Ag2ZnSiO4 (I-4), (100) surface, 12.4 Å film
functional: HSE
computed minimum direct energy gap: 2.185 eV

Ni2AgCuIn2 (P3m1)
functional: HSE
remark: doubtful: it includes the strain energy of another functional's geometry
formation energy from the elements: -0.04 eV atom⁻¹

orthorhombic zinc metatitanate (ZnTiO3) (Cmc21), (0 1 0) face, 20.5 Å slab
functional: PBEsol+U
remark: doubtful: it includes the strain energy of another functional's geometry
surface formation energy: 0.47 J m-2

InGa3P2Sb2 (P-4m2)
functional: r²SCAN
lattice parameter a: 4.178 Å
lattice parameter c: 11.80 Å

trigonal ScZrN (P3m1), P-on-N substitution, 1 out of 9
functional: r²SCAN
lattice parameter a: 3.298 Å
lattice parameter c: 5.372 Å
average distance from the dopant site to its 6 nearest neighbors: 2.469 Å
relative change in mean atomic volume: 3.512 %

tetragonal BaVO2H (P4/mmm), neutral interstitial O, supercell size: 30 atoms, reference: pure elements
functional: rMS-RPBEl
remark: doubtful: it includes the strain energy of another functional's geometry
energy of formation: -2.17 eV

tetragonal InGa4Sb5(1 0 0) (I-4), 19.6 Å slab
functional: HSE
computed minimum direct energy gap: 1.201 eV

orthorhombic Sr3PdP4 (Immm)
functional: HSE
density of states within about 0.2 eV of the Fermi energy: 0.072 states/eV per atom

orthorhombic La3Bi7(1 0 0) (Cmmm), 9.7 Å slab
functional: r²SCAN
electron work function: 4.06 eV

trigonal HfZr2MoN4 (P3m1), Ti-on-Hf substitution, 1 out of 4
functional: r²SCAN
density of states within about 0.4 eV of the Fermi energy: 0.501 states/eV per atom

tetragonal YRh2B2C(1 0 0) (I4/mmm), 5.6 Å slab
functional: HSE
remark: doubtful
electron work function: 4.24 eV

tetragonal TiPtAuCu (I-4m2)
functional: GGA-PBEsol
incompressibility: 204 GPa